Computed values

DFT-PBEsol predicts that a two-dimensional structure of Bi has an electron affinity χ of 3.5 eV.
DFT-PBE gives SnSi3 (P-4m2) a unit-cell parameter a of 4.063 Å, a lattice parameter c of 5.790 Å, a density of 3.527 g/cm^3, a ⟨d_NN⟩ of 2.455 Å, a shortest Sn–neighbor distance in the first coordination shell of 2.581 Å and a distance from Sn to its farthest first-shell neighbor of 2.581 Å.